## TiVCrMn (space group P4mm)
r²SCAN results
imaginary part of the dielectric constant due to interband transitions at 3 eV: 24
imaginary part of the dielectric constant due to interband transitions at 5 eV: 9.7

## Mg4Rh (space group Pbam)
r²SCAN results
imaginary part of the dielectric constant due to interband transitions at 0.5 eV: 54
imaginary part of the dielectric constant due to interband transitions at 0.75 eV: 35
imaginary part of the dielectric constant due to interband transitions at 1 eV: 27
imaginary part of the dielectric constant due to interband transitions at 1.25 eV: 14
imaginary part of the dielectric constant due to interband transitions at 1.5 eV: 13
imaginary part of the dielectric constant due to interband transitions at 2 eV: 14

## PrCdTl (space group P6_3/mmc)
r²SCAN results
imaginary part of the dielectric constant due to interband transitions at 0.5 eV: 66
imaginary part of the dielectric constant due to interband transitions at 0.75 eV: 28
imaginary part of the dielectric constant due to interband transitions at 1 eV: 28
imaginary part of the dielectric constant due to interband transitions at 1.25 eV: 26
imaginary part of the dielectric constant due to interband transitions at 1.5 eV: 23
imaginary part of the dielectric constant due to interband transitions at 2 eV: 19

## LaScZn17 (space group R3m)
r²SCAN results
imaginary part of the dielectric constant due to interband transitions at 3 eV: 18
imaginary part of the dielectric constant due to interband transitions at 5 eV: 5.5